Simulation summary

compound & symmetry & method & result & lab value \\
\hline
In1 Th1 & I4/mmm & GGA-PBEsol & D$_{calc}$ 10.55 g/cm³; N(E$_{F}$) 1.00 per eV per atom & - \\
GdPt4In & C2221 & r2SCAN meta-GGA & D$_{calc}$ 15.91 g/cm³; energy above the convex hull of competing phases -4 meV per atom; atomisation energy per atom 5.74 eV per atom; N(E$_{F}$) 0.49 per eV per atom & - \\
Ac3 Ge4 Pt4 & Immm & r2SCAN meta-GGA & D$_{calc}$ 11.63 g/cm³; energy above the convex hull of competing phases 30 meV per atom; atomisation energy per atom 5.50 eV per atom; N(E$_{F}$) 0.58 per eV per atom & - \\
(H$_{3}$O)UO$_{2}$(PO$_{4}$)·3H$_{2}$O & P2$_{1}$ & r²SCAN+rVV10 & D$_{calc}$ 3.49 g/cm³; energy above the convex hull of competing phases -14 meV per atom; atomisation energy per atom 4.53 eV per atom & (H3O)2(UO2)2(PO4)2(H2O)6 (chernikovite, P4/nmm): density 3.27 g/cm³ (from X-ray cell) \\
Ga2 In3 Na8 Tl3 & R3m & r2SCAN meta-GGA & D$_{calc}$ 5.55 g/cm³; atomisation energy per atom 1.90 eV per atom; N(E$_{F}$) 0.18 per eV per atom & - \\
MnCrTe2I & Pnma & r²SCAN+rVV10 & D$_{calc}$ 5.80 g/cm³; atomisation energy per atom 3.25 eV per atom & - \\
Mg1 Ni9 Ta2 & P$\bar{3}$m1 & GGA-PBEsol & D$_{calc}$ 10.76 g/cm³; N(E$_{F}$) 0.14 per eV per atom & - \\
Cr2 S4 V1 & C2/m & r2SCAN meta-GGA & D$_{calc}$ 4.01 g/cm³; energy above the convex hull of competing phases -34 meV per atom; atomisation energy per atom 4.51 eV per atom & - \\
příbramite (CuSbSe$_{2}$) & Pnma & r²SCAN+D4 & D$_{calc}$ 6.05 g/cm³ & - \\
Au1 F3 Xe1 & Cm & r²SCAN+D4 & D$_{calc}$ 6.24 g/cm³; energy above the convex hull of competing phases 74 meV per atom & - \\
Ge2 Ir2 Rb1 & I4/mmm & r2SCAN meta-GGA & D$_{calc}$ 9.02 g/cm³; atomisation energy per atom 4.87 eV per atom; N(E$_{F}$) 0.39 per eV per atom & - \\
Hg1 K2 Te2 & Ibam & r²SCAN+rVV10 & D$_{calc}$ 4.72 g/cm³; atomisation energy per atom 2.40 eV per atom & - \\
P1 Rh1 Y1 & P$\bar{6}$2m & GGA-PBE & D$_{calc}$ 7.15 g/cm³; energy above the convex hull of competing phases 35 meV per atom; atomisation energy per atom 5.71 eV per atom; N(E$_{F}$) 0.77 per eV per atom & - \\
Cs1 O8 Rb2 Sc1 Ta2 & P$\bar{3}$m1 & r2SCAN meta-GGA & D$_{calc}$ 5.46 g/cm³; energy above the convex hull of competing phases 41 meV per atom; atomisation energy per atom 6.06 eV per atom & - \\
Ni1 Si3 Y2 & P6/mmm & r2SCAN meta-GGA & D$_{calc}$ 4.81 g/cm³; energy above the convex hull of competing phases -20 meV per atom; atomisation energy per atom 5.38 eV per atom; N(E$_{F}$) 0.37 per eV per atom & - \\
B2 Cd1 Ir2 & Fddd & GGA-PBE & D$_{calc}$ 12.16 g/cm³; energy above the convex hull of competing phases -21 meV per atom; atomisation energy per atom 5.78 eV per atom; N(E$_{F}$) 0.14 per eV per atom & - \\
Nb1 Ta1 Te1 & P4/nmm & r²SCAN+rVV10 & D$_{calc}$ 10.29 g/cm³; energy above the convex hull of competing phases 75 meV per atom; atomisation energy per atom 6.14 eV per atom; N(E$_{F}$) 0.76 per eV per atom & - \\
Fe1 Ge1 Rh1 & F$\bar{4}$3m & r2SCAN meta-GGA & D$_{calc}$ 8.07 g/cm³; energy above the convex hull of competing phases 179 meV per atom; atomisation energy per atom 4.86 eV per atom; N(E$_{F}$) 0.22 per eV per atom & - \\
Cu1 Fe1 Na2 O4 & P2$_{1}$/m & r2SCAN meta-GGA & D$_{calc}$ 4.63 g/cm³; energy above the convex hull of competing phases 50 meV per atom; atomisation energy per atom 4.19 eV per atom & - \\
La1 Mn3 Si2 & Imma & GGA-PBE & D$_{calc}$ 6.33 g/cm³; energy above the convex hull of competing phases 83 meV per atom; atomisation energy per atom 4.55 eV per atom; N(E$_{F}$) 0.60 per eV per atom & - \\
scheelite CaWO$_{4}$ & - & r2SCAN meta-GGA & D$_{calc}$ 6.14 g/cm³; energy above the convex hull of competing phases -135 meV per atom; atomisation energy per atom 6.44 eV per atom & density 6.06 g/cm³ (phosphor) \\
B2 Cr1 O6 V1 & R$\bar{3}$ & r2SCAN meta-GGA & D$_{calc}$ 4.16 g/cm³; energy above the convex hull of competing phases -2 meV per atom; atomisation energy per atom 6.34 eV per atom & - \\
K1 O1 Rb1 & F$\bar{4}$3m & r2SCAN meta-GGA & D$_{calc}$ 3.30 g/cm³; energy above the convex hull of competing phases 12 meV per atom; atomisation energy per atom 2.58 eV per atom & - \\
B2 Mn4 P1 Ru1 & I4/mcm & r2SCAN meta-GGA & D$_{calc}$ 7.26 g/cm³; energy above the convex hull of competing phases 62 meV per atom; atomisation energy per atom 4.80 eV per atom; N(E$_{F}$) 0.33 per eV per atom & - \\